Within r2SCAN, Li2UPd5 (I4/mmm) is found to have a distance between the nearest lithium and palladium atoms of 2.59 Å, a smallest palladium–palladium separation d_min of 2.87 Å and a distance between the nearest uranium and palladium atoms of 2.87 Å. Within r2SCAN, Tl2YPuO6 (Fm-3m) is found to have a distance between the nearest plutonium and oxygen atoms of 2.01 Å, a distance between the nearest yttrium and oxygen atoms of 2.27 Å and a distance between the nearest thallium and oxygen atoms of 3.03 Å. K4CdAs2 (R-3m) was studied in r2SCAN+rVV10, where its distance between the nearest cadmium and arsenic atoms equals 2.48 Å and its distance between the nearest potassium and arsenic atoms equals 3.28 Å. Within r2SCAN, RbInF4·2H2O (C2/c) is found to have a distance between the nearest oxygen and hydrogen atoms of 1.00 Å, a distance between the nearest hydrogen and fluorine atoms of 1.52 Å, a distance between the nearest indium and fluorine atoms of 2.07 Å and a distance between the nearest rubidium and fluorine atoms of 2.86 Å. Within r2SCAN, clinokurchatovite (CaMgB2O5) is found to have a distance between the nearest boron and oxygen atoms of 1.35 Å, a distance between the nearest magnesium and oxygen atoms of 2.06 Å and a distance between the nearest calcium and oxygen atoms of 2.34 Å. Within r2SCAN, manganese aluminum (MnAl) (I4_1/amd) is found to have a distance between the nearest manganese and aluminum atoms of 2.60 Å. BaCu(SeO3)2 (P2_1/c) was studied in r2SCAN+U, where its distance between the nearest selenium and oxygen atoms equals 1.67 Å, its distance between the nearest copper and oxygen atoms equals 1.93 Å and its distance between the nearest barium and oxygen atoms equals 2.79 Å. Within r2SCAN, Mg3Ag4Ga2 (C2/m) is found to have a distance between the nearest silver and gallium atoms of 2.65 Å and a distance between the nearest magnesium and silver atoms of 2.82 Å. Y3Pd12Sb (P4/mmm) was studied in r2SCAN, where its smallest palladium–palladium separation d_min equals 2.80 Å, its distance between the nearest palladium and antimony atoms equals 2.80 Å and its distance between the nearest yttrium and palladium atoms equals 2.86 Å. Within r2SCAN+rVV10, C9H9Cl3 (P-1) is found to have a distance between the nearest carbon and hydrogen atoms of 1.09 Å, a smallest carbon–carbon separation d_min of 1.39 Å and a distance between the nearest carbon and chlorine atoms of 1.74 Å. Ag6InAl2 (C2/c) was studied in r2SCAN, where its distance between the nearest silver and aluminum atoms equals 2.73 Å and its distance between the nearest silver and indium atoms equals 2.86 Å. Within r2SCAN, Er2FeC4 (Ibam) is found to have a smallest carbon–carbon separation d_min of 1.37 Å, a distance between the nearest iron and carbon atoms of 1.90 Å and a distance between the nearest erbium and carbon atoms of 2.36 Å.